With r2SCAN, we obtain for RbSeO$_{2}$F [P2$_{1}$/m] a mean distance from the Rb site to its 7 nearest neighbours of 2.970 Å.